First-principles data

formula  space group  system  theory  result
(010)-oriented RhNi3Si2 surface  Pmc2_1, #26  13.8 Å film  r2SCAN meta-GGA  DOS within ~0.2 eV of EF 0.294 states/eV per atom
Co2Pt2NiAl  C2/m  (010) surface, 7.4 Å film  HSE06 hybrid DFT  DOS within ~0.2 eV of EF 0.294 states/eV per atom; spin polarization around the Fermi energy -18.02 %; maximum site-projected spin moment 2.083 μB
Ti2Si  I4/mcm  (100) surface, 15.2 Å film  HSE12s  DOS within ~0.2 eV of EF 0.458 states/eV per atom
(110)-oriented Mg2RhAu surface  P4/mmm, #123  11.4 Å film  WC  DOS within ~0.2 eV of EF 0.344 states/eV per atom